Computed values

[rev-vdW-DF2] HBr adsorbate on the Si termination of TiSi(210) (axis convention b < c < a): shortest bond from adsorbate Br to surface Ti = 2.76 Å, Br-H bond length within the adsorbate = 1.46 Å